HSE06 ΔSCF on r2SCAN+rVV10 geometries run on bare monoclinic HfO2(001), Cl atom (bonded to Hf of the surface; accepting an H bond from O) of reacted HCl (split into Cl (on Hf) and H (on O)), coverage 0.95 per nm² (remark: not checked against measurements; the surface is metastable, as it has a lower form; other products may be lower) finished: core-level Cl 2p3/2 binding-energy shift (relative to Cl bonded to H in gaseous HCl) = -2.94 eV
r²SCAN run on sulfur atom replacing nickel at the Σ3 [1-10](112) symmetric tilt grain boundary in NiAl of CsCl type, one Ni atom replaced by solute per 0.80 nm² of GB, 0.5 Å from the boundary plane (remark: not checked against measurements) finished: segregation energy from a substitutional site in bulk NiAl (negative if bound) = -0.79 eV